First-principles data

trigonal Cs2BaZrS4 [P-3m1, #164] / PBE / mean density of states in a window of roughly ±0.2 eV centred on EF: 1.013 states/eV per atom
orthorhombic Cr2MnPt3Ni2 [Cmmm, #65] / LDA (remark: not the ground state) / mean density of states in a window of roughly ±0.2 eV centred on EF: 1.562 states/eV per atom / spin polarization near the Fermi level: 31.53 % / largest atomic spin magnetic moment: 1.854 μ_B
trigonal Zr3Ti3C4 [P3m1, #156] / PBE (remark: doubtful) / mean density of states in a window of roughly ±0.2 eV centred on EF: 0.252 states/eV per atom
orthorhombic ReB4 (rhenium tetraboride) [Immm, #71] / r2SCAN / mean density of states in a window of roughly ±0.2 eV centred on EF: 0.199 states/eV per atom
orthorhombic Ir7Pt [Cmmm, #65], +1.2% isotropic strain within the (010) plane / rSCAN / mean density of states in a window of roughly ±0.2 eV centred on EF: 1.021 states/eV per atom
orthorhombic HfZr2CN2 [Imm2, #44], [010]–[100] shear strain: +5.4% / revPBE / mean density of states in a window of roughly ±0.2 eV centred on EF: 0.278 states/eV per atom
rhombohedral GaNbCGe [R3m, #160] / RPBE / mean density of states in a window of roughly ±0.2 eV centred on EF: 0.430 states/eV per atom / Fermi-surface average of vF: 6.066 10⁵ m/s
tetragonal TiAl (titanium aluminide) [P4/nmm, #129], uniaxially strained by -1% along [100] / LDA / mean density of states in a window of roughly ±0.2 eV centred on EF: 0.951 states/eV per atom / Fermi-surface average of vF: 2.501 10⁵ m/s
monoclinic TaW2Mo2 [C2/m, #12] / LDA / mean density of states in a window of roughly ±0.2 eV centred on EF: 0.449 states/eV per atom
rhombohedral CuSbSe2 (copper antimony diselenide) [R3m, #160], at p = 2 GPa / LAK / mean density of states in a window of roughly ±0.2 eV centred on EF: 0.405 states/eV per atom / Fermi-surface average of vF: 4.000 10⁵ m/s
rhombohedral TiTaCN [R3m, #160], at p = 6 GPa / r2SCAN / mean density of states in a window of roughly ±0.2 eV centred on EF: 0.319 states/eV per atom / Fermi-surface average of vF: 6.898 10⁵ m/s
CdTe [P63/mmc], at 1 GPa / r2SCAN / mean density of states in a window of roughly ±0.2 eV centred on EF: 0.154 states/eV per atom / Fermi-surface average of vF: 4.572 10⁵ m/s